cubic PuV2O7 [Pa-3, no. 205] / r2SCAN meta-GGA / ρ: 3.89 g/cm3 / energy above the convex hull of competing phases: 3 meV/atom / E_coh per atom: 6.05 eV atom⁻¹
rhombohedral NaCdAs7O18(01-15) [R3m, no. 160] / r2SCAN+rVV10 (remark: may be polar) / γ_surf: 1.0 J/m2
Cs4Zn3As2S2 [Cccm] / HSE06+D3 / calculated direct gap Eg^dir: 2.36 eV / calculated band gap including spin-orbit coupling: 2.32 eV / ρ: 5.01 g/cm3 / energy above the convex hull of competing phases: 12 meV/atom
orthorhombic Fe6AlB6 [Cmmm, no. 65] / r2SCAN meta-GGA / maximum local magnetic moment: 2.02 μB / net magnetization: 1.14 T / abs(P(EF)): 36 % / energy by which FM order is favored over the best competing order: 16 meV per magnetic atom
Ga32BiAs8P23 [P-42m] / r2SCANh / formation enthalpy: -0.5 eV atom⁻¹
rhombohedral HfSi2P4 [R-3m, no. 166] / r2SCAN meta-GGA / formation enthalpy: -0.5 eV atom⁻¹
HfO2 [Pca21] / r2SCAN meta-GGA / Wulff shape flatness: 1.14
tetragonal Hf3O4(CO4) [I-42m, no. 121], (112)-oriented surface / r2SCAN meta-GGA / γ_surf: 0.6 J/m2
trigonal SrBePH [P3m1, no. 156] / HSE06 with spin-orbit coupling where it matters, averaged at 300 K, over all directions / ⟨mh*⟩ (HSE06): 0.69 m0
orthorhombic K2NiO3 [Pnma, no. 62] / r2SCAN+U / formation enthalpy: -1.2 eV atom⁻¹
RhMoTe4 [Pmn21] / r2SCAN+D4 / bulk modulus B: 39 GPa
FeNi4Pt4Au2 [R-3m], (0001) surface, slab: large / r2SCAN meta-GGA / r²SCAN ΔE_ads(O): 2.90 eV / ΔE_OOH* (r2SCAN): 4.53 eV / r2SCAN adsorption energy of O relative to that of OOH: -1.63 eV
monoclinic CdNiSi2O6(11-1) [C2/c, no. 15] / r2SCAN+U (remark: perhaps lowered by a distortion) / γ_surf: 1.1 J/m2
trigonal AgZr3Te6(0001) [P-31m, no. 162] / the study of adsorption in HSE06 (starting from r2SCAN's structures) / energy of hydrogen adsorption with the Heyd–Scuseria–Ernzerhof (HSE06) functional: 0.72 eV / CO adsorption energy (HSE06): -0.62 eV / HSE06 adsorption energy of H relative to that of CO: 1.34 eV
tetragonal VO(AsO4) [P4/n, no. 85] / r2SCAN+rVV10 / shear elastic modulus: 46 GPa / Young's modulus (Y): 107 GPa
trigonal Cs2Ag(10-12) [P-3m1, no. 164] / r2SCAN+rVV10 / work function: 1.9 eV